DFT-r2SCAN gives Sc₂As (P6̄2m) (remark: doubtful) a resistivity at 300 K of 153.2 μΩ cm.
DFT-PBEsol predicts that BaCu₂Si (R3̄m) has a resistivity at 300 K of 28.2 μΩ cm.
DFT-PBEsol predicts that V₂Re (P3̄m1) has a resistivity at 300 K of 5.5 μΩ cm.
DFT-PBEsol gives NbTiN (P31m) (same cell size and shape as NbVN) a resistivity at 300 K of 49.7 μΩ cm.